Computed values

Calculations on cubic BaSrNiWO6 [F-43m, no. 216] (under uniaxial strain of +0.8% in the [001] direction) with PBEsol yield a maximum atom-resolved spin moment of 1.578 μ_B, an energy relative to the unstrained structure of 0.395 meV/atom and a uniaxial stress σ (positive in tension) of 1.423 GPa.